Cs<sub>4</sub>ZrSnI<sub>12</sub> (R-3m, rhombohedral), under biaxial strain of +1.5% in the (11-20) plane by PBE → lattice constant c 42.21 Å, density 4.230 g/cm³, mean distance to the nearest neighbour 3.193 Å, shortest distance from Sn to its first shell of neighbours 2.910 Å, longest distance from Sn to its first shell of neighbours 2.917 Å, strain normal to the (11-20) plane -0.913 %
K<sub>2</sub>FeS<sub>2</sub>O<sub>6</sub> (C2/m, monoclinic) by PBE+U → lattice constant a 9.433 Å, lattice constant b 5.453 Å, lattice constant c 6.979 Å, β of the conventional cell 116.9 °
Ti<sub>3</sub>CN<sub>2</sub> (Immm, orthorhombic), under biaxial strain of +2.4% in the (010) plane by PBEsol → volume 9.9 Å³/atom
beta-LiAl, +3% [001] uniaxial strain by PBE+D3(BJ) → lowest optical phonon at the zone centre (negative if imaginary) 274.8 cm⁻¹
BaSrZr<sub>2</sub>O<sub>6</sub> (Imm2, orthorhombic) by r2SCAN (remark: doubtful: it includes the strain energy of another functional's geometry) → energy of formation -3.63 eV/atom
γ-P3N5 (Imm2) by HSE06@PBE → calculated smallest direct gap 4.864 eV
Mn<sub>2</sub>ZrTiO<sub>6</sub> (R3, rhombohedral), +1% [1-100] uniaxial strain by PBEsol → net moment 0.00 μB/atom
LaScO<sub>3</sub> (P-3m1, trigonal) by MACE-MPA-0+D3(BJ) (machine-learned potential) → energy of formation -3.56 eV/atom